- FeNi2Te4 [C2/m], at 2.5 GPa: r²SCAN lowest optical phonon at the zone centre (negative if imaginary) 60.17 cm⁻¹
- iron monoboride (FeB) [P-6m2]: optB88-vdW lowest optical phonon at the zone centre (negative if imaginary) 546.0 cm⁻¹